Calculated properties

| Formula | Functional | Remark | Result |
|---|---|---|---|
| InSe(0001) [P6$_{3}$/mmc] on PbS(100) [Fm$\bar{3}$m], fit 2 | r2SCAN+rVV10 with HSE06 band edges | - | hole barrier from InSe into PbS -1.18 eV; electron barrier from PbS into InSe -0.506 eV |
| InSb(110) [F$\bar{4}$3m] on Sc$_{2}$S$_{3}$(001) [Fddd] | r2SCAN+rVV10 with HSE06 band edges | - | hole barrier from InSb into Sc$_{2}$S$_{3}$ 1.38 eV; electron barrier from Sc$_{2}$S$_{3}$ into InSb -0.467 eV |
| ZnSiO$_{3}$(110) [C2/c] on CsICl$_{2}$(01$\bar{1}$2) [R$\bar{3}$m] | r2SCAN+rVV10 with HSE06 band edges | - | hole barrier from ZnSiO$_{3}$ into CsICl$_{2}$ -1.18 eV; electron barrier from CsICl$_{2}$ into ZnSiO$_{3}$ 1.16 eV |
| Sn(100) on LiYF4(112) (scheelite structure) | r2SCAN+rVV10 | this method failed a lab check: a work of adhesion's change between two substrates | separation work 0.290 J m⁻²; W$_{adh}$ (upper limit 2 × metal surface energy) 0.292 J m⁻²; contact angle (CA) 121 deg |